Calculated properties

| compound | symmetry | case | functional | remark | result |
|---|---|---|---|---|---|
| Hf2RuRh | P4/mmm | - | hybrid DFT (HSE06) | - | density of states within about 0.2 eV of the Fermi level 0.456 states/eV per atom; mean Fermi velocity 5.312 10⁵ m/s |
| orthorhombic VGa intermetallic | Cmcm | lattice parameters set to TaGa values | DFT (r2SCAN) | - | density of states within about 0.2 eV of the Fermi level 0.475 states/eV per atom; mean Fermi velocity 2.397 10⁵ m/s |
| tetragonal TiPdNiAu intermetallic | I-4m2 | - | DFT (r2SCAN) | - | density of states within about 0.2 eV of the Fermi level 0.379 states/eV per atom; mean Fermi velocity 4.667 10⁵ m/s; Drude plasma energy (mean over directions) 4.133 eV; Drude plasma energy (in the basal plane) 3.969 eV; Drude plasma energy (along c) 4.445 eV; resistivity times mean free path, ρλ (mean over directions) 14.99 10⁻¹⁶ Ω m² |
| TiNi4Al5 | P4/mmm | on the lattice of CoNi4Al5 | rSCAN | - | density of states within about 0.2 eV of the Fermi level 0.417 states/eV per atom |
| hexagonal hafnium(IV) telluride | P63mc | under an applied pressure of 4.5 GPa | N12 | - | density of states within about 0.2 eV of the Fermi level 0.333 states/eV per atom |
| ScZrRh2 | Fm-3m | - | mBEEF | - | density of states within about 0.2 eV of the Fermi level 0.774 states/eV per atom; mean Fermi velocity 4.595 10⁵ m/s |
| tetragonal LaNiGa intermetallic | P4/nmm | - | vdW-DF3-opt2 | - | density of states within about 0.2 eV of the Fermi level 0.645 states/eV per atom |
| MoRu4Al3 | P4/mmm | - | DFT-PBEsol | - | density of states within about 0.2 eV of the Fermi level 0.416 states/eV per atom; shear modulus (Hill average) 116.7 GPa; Young's modulus (Hill average) 302.1 GPa; elastic constant C11 407.7 GPa; elastic constant C12 164.0 GPa; elastic constant C13 162.6 GPa |
| orthorhombic scandium niobium boride (ScNb2B4) | Immm | - | DFT (LDA) | - | density of states within about 0.2 eV of the Fermi level 0.225 states/eV per atom |
| cubic zirconium tantalum carbide (Zr3TaC) | Pm-3m | - | r2SCAN+D3(BJ)+SOC | - | density of states within about 0.2 eV of the Fermi level 0.901 states/eV per atom |
| trigonal TiTaNbRu3 intermetallic | P3m1 | - | optB86b-vdW | - | density of states within about 0.2 eV of the Fermi level 1.246 states/eV per atom |
| BaPdSnSi2 | I4mm | - | DFT (LDA) | - | density of states within about 0.2 eV of the Fermi level 0.345 states/eV per atom |
| tetragonal iron rhodium silicide (FeRhSi2) | P4/mmm | lattice parameters set to FeCoSi2 values | mBEEF | - | density of states within about 0.2 eV of the Fermi level 0.341 states/eV per atom; mean Fermi velocity 4.664 10⁵ m/s; spin polarisation near the Fermi level 79.86 %; largest spin moment on one atom 0.992 μB |
| rhombohedral ordered HgS0.2Te0.8 | R3m | - | hybrid DFT (HSE06) | - | density of states within about 0.2 eV of the Fermi level 0.039 states/eV per atom |
| Nb3Ru | P4/mmm | - | DFT (LDA) | - | density of states within about 0.2 eV of the Fermi level 0.693 states/eV per atom; mean Fermi velocity 4.512 10⁵ m/s |
| orthorhombic tungsten aluminum sulfide (WAlS4) | Cmmm | - | DFT-PBEsol | - | density of states within about 0.2 eV of the Fermi level 0.592 states/eV per atom |
| orthorhombic TaMoCuPt intermetallic | Pmmm | - | DFT (LDA) | - | density of states within about 0.2 eV of the Fermi level 0.924 states/eV per atom; mean Fermi velocity 3.865 10⁵ m/s |
| hexagonal hafnium osmium phosphide (HfOsP) | P-62m | - | hybrid DFT (HSE06) | - | density of states within about 0.2 eV of the Fermi level 0.445 states/eV per atom |
| orthorhombic titanium niobium silicide (TiNbSi2) | Immm | - | AM05 | - | density of states within about 0.2 eV of the Fermi level 0.481 states/eV per atom; mean Fermi velocity 5.449 10⁵ m/s |
| trigonal Sn2Si3C4Ge | P3m1 | ε = +1% along [11-20], all other strain components zero | LDA+SOC | - | density of states within about 0.2 eV of the Fermi level 0.103 states/eV per atom |
| hcp iridium | - | under biaxial strain of +2.4% in the (11-20) plane | hybrid DFT (HSE06) | - | density of states within about 0.2 eV of the Fermi level 0.980 states/eV per atom; mean Fermi velocity 6.464 10⁵ m/s; energy relative to the unstrained cell 37.00 meV/atom; mean in-plane stress, positive in tension 17.07 GPa |
| tetragonal SrZn2MgGa intermetallic | I4mm | - | optB88-vdW | - | density of states within about 0.2 eV of the Fermi level 0.501 states/eV per atom |
| Ti2PtRhCu2Al2 | P-4m2 | - | SCAN | doubtful: the average over energy may be far from the value at the Fermi level itself, and can even change the other way | density of states within about 0.2 eV of the Fermi level 0.595 states/eV per atom |
| MgZr2Rh | P4mm | at 3 GPa | HISS | - | density of states within about 0.2 eV of the Fermi level 0.368 states/eV per atom; mean Fermi velocity 4.902 10⁵ m/s |
| Ta2Pb | I4/mmm | -3.6% biaxial strain in the (110) plane | M06-SX | - | density of states within about 0.2 eV of the Fermi level 0.235 states/eV per atom; mean Fermi velocity 7.568 10⁵ m/s |
| trigonal titanium tantalum gallium carbide (TiTaGaC) | P-3m1 | lattice parameters set to HfTaGaC values | OFR2 | - | density of states within about 0.2 eV of the Fermi level 0.335 states/eV per atom |
| hexagonal titanium niobium tin carbide (TiNbSnC) | P-6m2 | - | DFT (LDA) | - | density of states within about 0.2 eV of the Fermi level 0.574 states/eV per atom |
| tetragonal NbGa3 intermetallic | I4/mmm | - | r2SCAN+rVV10 | - | density of states within about 0.2 eV of the Fermi level 0.135 states/eV per atom |
| tetragonal calcium copper phosphide (CaCu2P4) | I4/mmm | - | hybrid DFT (HSE06) | - | density of states within about 0.2 eV of the Fermi level 0.205 states/eV per atom |
| LaFeCoP2 | I-4m2 | - | DFT-PBEsol | - | density of states within about 0.2 eV of the Fermi level 0.505 states/eV per atom; shear modulus (Hill average) 83.79 GPa; Young's modulus (Hill average) 209.3 GPa; elastic constant C11 289.7 GPa; elastic constant C12 89.46 GPa; elastic constant C13 96.71 GPa |
| BeZnSe2 | R-3m | - | SG4 | - | density of states within about 0.2 eV of the Fermi level 0.218 states/eV per atom; mean Fermi velocity 4.524 10⁵ m/s |
| rhombohedral zirconium nitride (Zr3N2) | R-3m | lattice parameters set to Ti3N2 values | hybrid DFT (HSE06) | - | density of states within about 0.2 eV of the Fermi level 0.239 states/eV per atom |